DFT results

* HfZrO₄ [Pc], defect pair of substitutional Y on the Zr site and substitutional Ta on the Hf site, polar orthorhombic phase, Hf and Zr in alternate (001) planes, charge -1, spin 1/2, about C1 symmetry, nucleus: Ta with 7 O at 1.95 to 2.29 Å, part of the defect and with the most spin: HSE06 (remark: transition-metal guests' couplings missed their lab check; much of the isotropic part may be the PAW potential's error; the PAW potential made test molecules' isotropic parts too large; the orbital term is left out, and may be large; the isotropic part lacks core polarization; in a test radical the isotropic part was over 25% off the all-electron value) ¹⁸¹Ta principal hyperfine constant of smallest magnitude -381 MHz, principal ¹⁸¹Ta HFCC (second largest in magnitude) -389 MHz, principal ¹⁸¹Ta hyperfine coupling constant (largest in magnitude) -604 MHz